| Compound | Space group | System | Method | Remark | Result | expt. |
|---|---|---|---|---|---|---|
| YLuLa$_{2}$O$_{6}$ | P-3m1 | - | HSE06 | - | E$_{onset}$ (α = 10 μm⁻¹) 5.768 eV; reflectance (589 nm) 10.88 %; refractive index at 589 nm 1.985; extinction coefficient κ (λ = 589 nm) 0.000; refractive index at 193 nm 2.546; extinction coefficient κ (λ = 193 nm) 0.466 | - |
| HfZr$_{2}$TiO$_{8}$ | I4/mmm | - | r2SCAN | - | E$_{onset}$ (α = 10 μm⁻¹) 2.869 eV; reflectance (589 nm) 20.06 %; refractive index at 589 nm 2.623; extinction coefficient κ (λ = 589 nm) 0.000; refractive index at 193 nm 2.144; extinction coefficient κ (λ = 193 nm) 1.031 | - |
| palmierite-type barium orthovanadate | - | uniaxial [1-100] strain of -1% | PBEsol | - | E$_{onset}$ (α = 10 μm⁻¹) 3.957 eV; reflectance (589 nm) 15.11 %; refractive index at 589 nm 2.272; extinction coefficient κ (λ = 589 nm) 0.000; refractive index at 193 nm 2.481; extinction coefficient κ (λ = 193 nm) 1.103 | - |
| NaBe$_{2}$Zn$_{2}$P$_{3}$ | R-3m | 100% unlike-species pairs, R-3m ordering | PBEsol | - | E$_{onset}$ (α = 10 μm⁻¹) 1.722 eV; reflectance (589 nm) 34.70 %; refractive index at 589 nm 3.786; extinction coefficient κ (λ = 589 nm) 0.537; refractive index at 193 nm 1.152; extinction coefficient κ (λ = 193 nm) 2.645 | - |
| orthorhombic perovskite yttrium scandate | - | - | HSE06 | - | E$_{onset}$ (α = 10 μm⁻¹) 6.660 eV; reflectance (589 nm) 11.22 %; refractive index at 589 nm 2.007; extinction coefficient κ (λ = 589 nm) 0.000; refractive index at 193 nm 2.682; extinction coefficient κ (λ = 193 nm) 0.027 | - |
| Ag3LiNaKP2 | R3m, #160 | lattice fixed to that of KNaLiAu3P2 | PBEsol | - | E$_{onset}$ (α = 10 μm⁻¹) 1.162 eV; refractive index at 589 nm 3.275; refractive index at 193 nm 1.066; extinction coefficient κ (λ = 193 nm) 1.419 | - |
| ordered AgTe0.25Se0.25S1.5 | No. 1 | - | HSE12 | - | E$_{onset}$ (α = 10 μm⁻¹) 2.969 eV; reflectance (589 nm) 23.25 %; refractive index at 589 nm 2.862; extinction coefficient κ (λ = 589 nm) 0.000; refractive index at 193 nm 2.254; extinction coefficient κ (λ = 193 nm) 1.297 | - |
| Ta$_{2}$VO$_{6}$ | P4$_{2}$/mnm | (001) biaxial strain, ε = +3% | r2SCAN | not the ground state | E$_{onset}$ (α = 10 μm⁻¹) 1.428 eV; reflectance (589 nm) 18.83 %; refractive index at 589 nm 2.061; refractive index at 193 nm 2.180 | - |
| manganese(II) selenide | P-3m1 | - | rev-vdW-DF2 | - | E$_{onset}$ (α = 10 μm⁻¹) 1.353 eV; reflectance (589 nm) 33.44 %; refractive index at 589 nm 3.335; extinction coefficient κ (λ = 589 nm) 1.119; refractive index at 193 nm 1.739; extinction coefficient κ (λ = 193 nm) 1.528 | MnSe (Fm-3m): refractive index = 3.12 (at 589 nm) |
| BaBi$_{2}$S$_{4}$ | Cmcm | - | HSE06 | - | E$_{onset}$ (α = 10 μm⁻¹) 2.487 eV; reflectance (589 nm) 33.16 %; refractive index at 589 nm 3.712; refractive index at 193 nm 1.322; extinction coefficient κ (λ = 193 nm) 1.577 | - |
| Hf4ZrTiN4O6 | Cm | - | PBEsol | - | E$_{onset}$ (α = 10 μm⁻¹) 2.611 eV; reflectance (589 nm) 22.35 %; refractive index at 589 nm 2.793; extinction coefficient κ (λ = 589 nm) 0.000; refractive index at 193 nm 2.338; extinction coefficient κ (λ = 193 nm) 1.393 | - |
| LiSeAsS | Cm | +1% biaxial strain in the (100) plane | r2SCAN | - | E$_{onset}$ (α = 10 μm⁻¹) 0.851 eV; reflectance (589 nm) 37.99 %; refractive index at 589 nm 3.109; extinction coefficient κ (λ = 589 nm) 1.780; refractive index at 193 nm 2.161; extinction coefficient κ (λ = 193 nm) 1.476 | - |